Calculated properties

At the HSE06 ΔSCF on r²SCAN geometries level, an O atom (of a hydroxyl; neighbours Zn at 1.98 Å (which has 4 O), Zn at 2.02 Å (4 O), Zn at 2.06 Å (4 O); H at 0.970 Å; 0.97 Å from the defect) at interstitial H (charge -1; as a hydroxyl; nearest metals Zn at 2.5 Å, Zn at 2.5 Å, Zn at 2.6 Å, Zn at 2.6 Å and Zn at 3.1 Å) in amorphous Ga-Zn-O with Ga:Zn = 1:5 (remark: a learned potential made the glass; metals trap two of the electrons, and in HSE06 such forms are almost never as stable as charge +1; includes a lasting rearrangement of the glass; without the cell's charged background, about 0.2 eV higher per unit of positive charge) shows an EB(O 1s) − ⟨EB(O 1s, defect-free film)⟩ of 1.96 eV.
At the ωB97M-V//ωB97X-D3(BJ) level, the gas-phase dissociation WF5(OEt)⁻ → WF4(OEt) + F⁻ (remark: not checked against measurements) shows a ΔE of dissociation at 0 K of 4.07 eV.
According to hybrid DFT (HSE06), a Ru-on-B substitution in zincblende BP (#216) has a distance between Ru and its nearest neighbor P in the +1 charge state of 2.15 Å, a Ru off-site displacement, q = +1 of 0.08 Å, a distance between Ru and its nearest neighbor P in the 0 charge state of 2.15 Å, a Ru off-site displacement, q = 0 of 0.13 Å, a distance between Ru and its nearest neighbor P in the -1 charge state of 2.13 Å and a Ru off-site displacement, q = -1 of 0.33 Å.
According to B2GP-PLYP-D3(BJ)//ωB97X-D3(BJ), the CClBrI⁻ + H dissociation channel of electron attachment to an isolated CHClBrI molecule (remark: not checked against measurements) has a 0 K thermochemical limit for the reaction of 1.63 eV.
At the r²SCAN-D4//ωB97X-D3(BJ) level, the gas-phase dissociative ionization e⁻ + PhCN → Ph + CN⁺ + 2 e⁻ (parent molecule: benzonitrile) shows a 0 K thermochemical limit for the reaction of 19.49 eV.
According to transition-state theory on r²SCAN-D4//PBE0-D3(BJ), the gas-phase reaction PH2(NEtMe) → PH2(NHMe) + C2H4 (remark: not checked against measurements) has a log10 of the high-pressure-limit rate constant in s⁻¹ at 200 °C of -16.9, a log10 of the high-pressure-limit rate constant in s⁻¹ at 300 °C of -11.6 and a log10 of the high-pressure-limit rate constant in s⁻¹ at 400 °C of -7.9.
At the DFT (PBEsol) level, Th at the coincidence interface of Ir(111) with Ti-terminated TiN(111) (one solute atom per 1.02 nm², matched at 16:13 surface cells, rotated by 13.9°, TiN strained by 0.8% and 0.8%) (remark: the same calculation in r2SCAN missed its lab check; an idealized interface, with no sites tried inside the TiN; the conductor would break within itself first) shows a solute-induced change in the work of separation per solute atom in the Rice-Wang model, solute on the TiN side after fracture (negative = embrittling) of 0.46 eV.
At the HSE06-D3(BJ)//r²SCAN+rVV10 level, the etch step (*N)ZrF3 + H2O(g) → *NH + ZrF3(OH)(g) (H2O breaking the last Zr-N back bond; once the site has reacted with 2 HF; Zr in place of the reacting Si atom; the site also has a dative bond to *NH2) on β-Si₃N₄(0001) surface with 6.0 NH₂ groups and 6.0 NH groups per nm² (1.50 nm² slab model) (remark: not checked against measurements) shows a reactant adsorption energy (negative if bound) of -0.43 eV, a ΣE(isolated products) − ΣE(isolated reactants) of 1.00 eV, a ΔE_rxn from isolated reactants to adsorbed products (before desorption) of -0.80 eV and a desorption energy E_des of the volatile product of 1.80 eV.
At the r²SCAN-D4//ωB97X-D3(BJ) level, the gas-phase dissociative ionization e⁻ + SnCl(OEt) → Sn(OEt)⁺ + Cl + 2 e⁻ (remark: not checked against measurements) shows a 0 K thermochemical limit for the reaction of 10.61 eV.
According to transition-state theory on r²SCAN+rVV10, one H2O molecule in phosphosilicate glass with one P to eight Si (modelled as Si32P4O74) (remark: not checked against measurements; the glass is a bond-switching model; uncertain by an order of magnitude or more; a real film may be far more permeable; in some cells a lower path may be missing, or one of the path's saddles is unconfirmed, so the barrier may be too low) has a base-10 logarithm of the dilute-gas permeability P in mol/(m s Pa) at 200 °C, median across 5 cells of -17.9, a base-10 logarithm of the dilute-gas permeability P in mol/(m s Pa) at 400 °C, median across 5 cells of -17.1 and a base-10 logarithm of the dilute-gas permeability P in mol/(m s Pa) at 900 °C, median across 5 cells of -16.2.
At the scalar-relativistic r²SCAN level, an isolated system of one neutral calcium atom and one neutral osmium atom (zero of energy at infinitely separated atoms, lowest electronic state obtained) (remark: not checked against measurements; lacks spin-orbit coupling, which matters here) shows an E_int at R = 1.6 Å of 5.154 eV, an E_int at R = 1.8 Å of 0.347 eV, an E_int at R = 2 Å of -1.257 eV and an E_int at R = 2.2 Å of -1.809 eV.
At the r²SCAN+rVV10 level, a rutile-type TiO₂–HfO₂ superlattice with (101) interfaces (alternating 1 and 1 cation planes, zero stress, space group Pc, ideal rutile axes) (remark: not checked against measurements; the cell is polar, so this may be a frozen ferroelectric's response; undoped rutile TiO2 comes out much too soft) shows an ionic polarisation using formal charges of 14.4 μC/cm2.
At the HSE06 on r²SCAN geometries level, an O atom (bonded to 1 In and 2 Ga; to 3 Ga without the defect; 2.80 Å from the defect) at interstitial H (charge -1; as H on metal; nearest metals Ga at 1.5 Å, Ga at 2.2 Å, Ga at 2.8 Å, Ga at 3.1 Å and Ga at 3.7 Å) in amorphous In-Ga oxide (In:Ga = 1:2) (remark: such values missed their lab check; a learned potential made the glass; usually not the lowest form at this charge; includes a lasting rearrangement of the glass; the sign means little, as η is near 1) shows a NQCC C_Q for ¹⁷O of -4.65 MHz.
According to rev-vdW-DF2, the reaction SiHCl* → SiCl* + H* on Ni-terminated δ-Ni2Si(100) (axes b < a < c) (remark: not checked against measurements) has a ΔE_rxn (species adsorbed separately) of 0.13 eV.
At the r²SCAN ΔSCF on r²SCAN+rVV10 geometries level, a Cl atom (bonded to 3 Mo of the surface) of the adsorbed product of the step HfCl4 → HfCl3* + Cl* on bare Mo(110) surface (areal coverage of 0.89 per square nanometer) (remark: its lab check passed, but had no case like this; the product may have lower forms) shows a BE(Cl 2p3/2) relative to the Fermi edge with single-line experimental calibration of 199.38 eV.
According to RPBE on r²SCAN geometries, Co solute in WC (#187) (element-rich limits at μi = μi(pure element) or where a vacancy formation energy reaches zero, other compounds neglected) (remark: not checked against measurements) has an activation energy for interstitial diffusion at equilibrium under W-rich conditions, referenced to the most stable site of 6.01 eV and an activation energy for interstitial diffusion at equilibrium under C-rich conditions, referenced to the most stable site of 6.42 eV.
According to HSE06 on r²SCAN geometries, 1/2[11̄0](110) slip in PbTe (#225) (remark: not checked against measurements; the crystal is soft or unstable, so it depends on the cell's height) has an unstable stacking energy, atoms relaxed only perpendicular to the fault plane of 292 mJ/m².
According to LAK on r²SCAN geometries, an O atom (bonded to 1 In and 3 Zn; 3.13 Å from the defect) at interstitial H (charge -1; as a hydroxyl; nearest metals Zn at 2.4 Å, Ga at 2.5 Å, Zn at 2.6 Å, In at 2.8 Å and In at 3.0 Å) in a-In–Ga–Zn–O with cation ratio In:Ga:Zn = 5:1:6 (remark: such values missed their lab check; a learned potential made the glass; it may ionize in a larger cell; metals trap two of the electrons, and in HSE06 such forms are almost never as stable as charge +1) has a NQCC C_Q for ¹⁷O of -2.78 MHz.
According to r²SCAN ΔSCF on HSE06 geometries, a Si atom (bonded to 4 C at 1.84 to 1.91 Å; 1.8 Å from the defect's centre; 1.1 Å into the 4H-SiC from the interface) at a C dangling bond (backed by three Si) (charge 0; spin moment 1 μB; 1.4 Å into the 4H-SiC from the interface) in a stack of heterostructure of SiO₂ on 4H-SiC with (11̄00) substrate orientation (remark: atoms' shifts narrowly missed their lab check; one small model of the interface; the mean of any spin-split line; the frozen core made Si's shifts 12% too large in test molecules) has an EB(Si 2p) − ⟨EB⟩(Si 2p inside defect-free 4H-SiC) of 0.06 eV.
According to scalar-relativistic MP2, an isolated system of one neutral krypton atom and one neutral cesium atom (zero of energy at infinitely separated atoms, lowest electronic state obtained) (remark: not checked against measurements) has an E_int at R = 1.5 Å of 51.27 eV, an E_int at R = 1.6 Å of 37.95 eV, an E_int at R = 1.8 Å of 21.03 eV, an E_int at R = 2 Å of 11.67 eV, an E_int at R = 2.2 Å of 6.411 eV and an E_int at R = 2.4 Å of 3.467 eV.
At the DFT (PBEsol) level, tetragonal (P42/nmc) HfO2 with La on 3.12% of the cation sites and Ta on 3.12% of the cation sites (stress-free, one quasi-random Hf30LaTaO64 cell) (remark: the same calculation in r2SCAN+rVV10 missed its lab check; the tetragonal cell is distorted, and is tetragonal only on average) shows an energy above the polar orthorhombic phase (Pca2_1) of 61.0 meV per formula unit.
According to LDA on r²SCAN+rVV10 geometries, a free-standing (100) slab of monoclinic (P21/c) Hf₀.₅Zr₀.₅O₂ with 6 cation layers (alternating Hf and Zr planes, in-plane lattice parameters relaxed, as-cut areas used, clean surfaces) (remark: not checked against measurements) has a surface energy per unit area (mean of both faces) of 1.9 J/m^2, a relative energy ΔE referenced to monoclinic P21/c bulk of 546.6 meV per cation and an absolute electrostatic potential energy difference between the vacuum regions on either side of the slab of 0.00 eV.
At the rev-vdW-DF2 level, a single titanium atom substituted into the copper lattice 3.7 Å beneath the (110) face shows a z(Ti) − z(top atoms of clean surface) of -3.70 Å, a distance of Ti from the ideal lattice position of 0.04 Å, a nearest-neighbor Ti–Cu distance of 2.57 Å, an AIM atomic charge q_Ti of 1.23 e and a maximum atomic displacement d_max in the host of 0.10 Å.
According to scalar-relativistic MP2, an isolated system of one neutral beryllium atom and one neutral cobalt atom (lowest-energy spin-unrestricted solution found) (remark: less sure, as one determinant describes the pair poorly; unlike r2SCAN's) has a net unpaired electron count at an internuclear distance of 1.4 Å of 3.
At the rev-vdW-DF2 level, the band of the O-H stretch of OH bonded to Hf (the 3rd highest in wavenumber of 3 such; one mode per cell) at the reacting site before the step Hf-O-H* + SiH3(NiPr2) → Hf-O-SiH3* + HNiPr2 (earlier: HfCl4 binds at O-H and loses Cl as HCl, then H2O replaces the grafted group's Cl with OH, releasing HCl (three times)) on α-cristobalite SiO₂(101) surface with 4.9 single silanol groups per nm² (A_cell = 1.6 nm²) (remark: such values missed their lab check in r2SCAN+rVV10) shows a harmonic wavenumber of 3683 cm^-1.
At the DFT (r2SCAN) level, an As dangling bond (back-bonds to one As, one Ga and one In) near Al₂O₃ on In₀.₅Ga₀.₅As(001) with an As-terminated surface (1.4 Å into the In0.5Ga0.5As from interface 2, the lower As-terminated (001) face of In0.5Ga0.5As against Al2O3, total charge 0, reaction: As• + NH3 → As-NH2 + H) (remark: one path at one site in one model; the bonds that change differ from those named; the released atom ends up bonded, not free; not checked against measurements) shows a forward activation energy of 0.91 eV.
At the HISS level, a single F-for-O substitution in amorphous-phase InGaZnO₄ (O site, original bond lengths 1.84 Å (Ga), 1.96 Å (Zn), 2.19 Å (In)) (remark: a learned potential made the glass; not checked against measurements; one site in one model) shows a transition level (+1/−1) below Ec of -1.07 eV.
According to ωB97X-D3(BJ), the gas-phase reaction MoOF4 + Si(OCH3)(OSiH3)3 → MoO(OSi(OSiH3)3)F3 + CH3F (second reactant: a molecular model of a methoxy group; surface modeled: silica) (remark: the new group bends back onto the metal, which a surface may not allow) has an entropy of reaction at 298 K and 1 bar of -45.4 J/(mol K) and a ΔZPE of reaction of 1.0 kJ/mol.
At the rev-vdW-DF2 level, the TS geometry for migration of atomic nitrogen into Ru(0001) (6 N adatoms per cell (10.5 per nm²), the least tightly bound one between its lowest-energy adsorbed and absorbed (up to 2.15 Å deep) states, the rest staying on the surface) shows a z(N) − z(top atoms of clean surface) of 0.33 Å, a nearest-neighbor N–Ru distance of 1.82 Å, a distance from N to its nearest N neighbor in the adlayer of 2.89 Å and an AIM atomic charge q_N of -0.89 e.
At the ωB97M-V//r²SCAN+rVV10 level, the reaction HCOOH → O2CH* + H* (by O-H scission) on a-HfO₂ with a surface OH coverage of 6.7 per nm² (slab cell with a surface area of 1.19 nm²) (remark: r2SCAN+rVV10 missed its lab check on barriers; one patch of a glass that a learned potential made; the saddle may be that of another motion) shows a reaction barrier from the adsorbed state of 0.44 eV and a transition-state energy relative to the separated reactants of -0.75 eV.
At the ωB97M-V//ωB97X-D3(BJ) level, Ge(OAc)₂(g) dissociating to Ge(OAc)(g) and OAc(g) (remark: not checked against measurements) shows a 0 K bond dissociation energy of 4.25 eV.
At the PBE0-D3(BJ)//ωB97X-D3(BJ) level, the gas-phase EI fragmentation pathway HfF₂(NH₂) + e⁻ → HfF(NH₂) + F⁺ + 2e⁻ (remark: not checked against measurements; the spin-orbit correction may lower a closed shell slightly too much) shows a 0 K thermochemical limit for the reaction of 24.21 eV.